{"compound": "GaAl2Hf", "space_group": "F222, orthorhombic", "method": "hybrid DFT (HSE06)", "calculated electronic band gap [eV]": 0.00}